First-principles data

- dissociation of gaseous SbH2(SiH3)⁺ into SbH(SiH3) and H⁺: ωB97M-V//ωB97X-D3(BJ) (remark: not checked against measurements) dissociation energy at 0 K 7.67 eV
- the gas-phase dissociation Hf(NMe2)3(NEtMe)⁺ → Hf(NMe2)2(NEtMe)⁺ + NMe2: ωB97M-V//ωB97X-D3(BJ) (remark: not checked against measurements) dissociation energy at 0 K 2.46 eV